DFT results

transition-state theory on optB88-vdW//r²SCAN+rVV10 (no better than guessing on published processes) gives the initial uptake of bis(acetylacetonato)dicarbonylruthenium with no inhibitor on bare Ru(0001) versus hydroxylated monoclinic ZrO2(-111), with 4.5 bridging OH per nm² (precursor at 10 Pa) (remark: r2SCAN+rVV10 missed its lab check on sticking probabilities; first steps on ideal surfaces, not a film's selectivity; this approach missed its lab check on selectivity; uptake on Ru(0001) may be too high; uptake on ZrO2 may be too high) an orders of magnitude by which uptake on Ru(0001) is faster than on ZrO2 at 150 °C of 0.0.